Simulation summary

When a surface Hf atom (bonded to 4 O, and to O and C of the adsorbate; 0.7 Å below the adsorbate-free surface's top heavy atom) beside reacted AlMe2(OiPr) (split into C4H10AlO (on Hf and O) and CH3 (on Hf)) on clean m-HfO$_{2}$(001) (coverage 0.95 × 10¹⁴ cm⁻²) is calculated with PBEsol ΔSCF on r2SCAN+rVV10 geometries (remark: its lab check passed, but had no case like this; the surface is metastable, as it has a lower form; other products may be lower; less sure for a transition metal in a compound), the E$_{B}$(Hf 4f7/2) − E$_{B}$(substrate Hf 4f7/2) is 0.06 eV.